Computed values

- Ti$_3$Ru$_2$Ir$_3$Si$_2$O$_{20}$ (space group Cmmm): r²SCAN+U formation energy -2.1 eV/atom
- Sc(BrO$_3$)(SeO$_4$) (space group P3): r2SCAN meta-GGA formation energy -1.1 eV/atom
- TaPd$_2$Se$_4$ (space group P2$_1$/m): r²SCAN+rVV10 formation energy -0.5 eV/atom
- Pb$_5$Se$_4$Cl$_2$ (space group C2/m): r²SCAN+rVV10 formation energy -0.8 eV/atom